{"compound": "reaction [Cu(C2H3O2)(H2O)](aq) ⇌ [Cu(C2H3O2)(OH)]⁻(aq) + H⁺(aq)", "system": "ligand, in any protonation state: acetate", "method": "r2SCAN-D4/SMD//B3LYP-D4 with no outer waters and a literature proton hydration energy", "remark": "the same calculation in ωB97M-V/SMD missed its lab check; the method's mean absolute error on like measurements is 4.0 log units", "pKa (25 °C)": 7.5}
{"compound": "acid dissociation equilibrium [Ru(C2H3N3)(H2O)5]³⁺ ⇌ [Ru(C2H3N3)(OH)(H2O)4]²⁺ + H⁺ in water", "system": "ligand, in any protonation state: 1,2,4-triazole", "method": "PBE0-D3(BJ)/SMD//B3LYP-D4 with 12 explicit outer waters", "remark": "the same calculation in ωB97M-V/SMD missed its lab check; the method's mean absolute error on like measurements is 2.2 log units", "pKa (25 °C)": -2.7}
{"compound": "ionization of [In(H3SiO4)(H2O)5]²⁺ in water to H⁺ and the conjugate base [In(H3SiO4)(OH)(H2O)4]⁺", "system": "ligand, in any protonation state: silicate", "method": "LC-ωPBE-D3(BJ)/SMD//B3LYP-D4 with no outer waters and a literature proton hydration energy", "remark": "the same calculation in ωB97M-V/SMD missed its lab check; the method's mean absolute error on like measurements is 4.1 log units", "pKa (25 °C)": 3.1}
{"compound": "the aqueous equilibrium [Ge(OH)5]⁻ + H2O ⇌ [Ge(OH)6]²⁻ + H⁺", "method": "r2SCAN-D4/SMD//B3LYP-D4 with 12 explicit outer waters", "remark": "the same calculation in ωB97M-V/SMD missed its lab check; the method's mean absolute error on like measurements is 2.6 log units", "pKa (25 °C)": 8.9}
{"compound": "the aqueous equilibrium [HfF(OH)3(H2O)2] ⇌ [HfF(OH)4(H2O)]⁻ + H⁺", "method": "ωB97M-V/SMD//B3LYP-D4 with no outer waters and a literature proton hydration energy", "remark": "this method missed its lab check; the method's mean absolute error on like measurements is 4.1 log units", "pKa (25 °C)": 6.9, "standard free energy of reaction (ΔG°_r, 25 °C) [kJ/mol]": 39.1}
{"compound": "reaction [PbF2(H2O)](aq) ⇌ [PbF2(OH)]⁻(aq) + H⁺(aq)", "method": "r2SCAN-D4/SMD//B3LYP-D4 with no outer waters and a literature proton hydration energy", "remark": "the same calculation in ωB97M-V/SMD missed its lab check; the method's mean absolute error on like measurements is 4.0 log units", "pKa (25 °C)": 10.9}
{"compound": "acid dissociation C6H6N3⁺ ⇌ C6H5N3 + H⁺ in water", "system": "ligand, in any protonation state: benzotriazole", "method": "PBE0-D3(BJ)/SMD//B3LYP-D4 with 12 explicit outer waters", "remark": "the method's mean absolute error on like measurements is 1.6 log units", "pKa (25 °C)": -0.1}
{"compound": "dissociation of [BF(OH)3]⁻ into [BOF(OH)2]²⁻ and H⁺ in water", "method": "DLPNO-CCSD(T)/CBS//B3LYP-D4 plus ωB97M-V/SMD solvation with no outer waters and a literature proton hydration energy", "remark": "the same calculation in ωB97M-V/SMD missed its lab check; the method's mean absolute error on like measurements is 4.4 log units", "pKa (25 °C)": 31.7}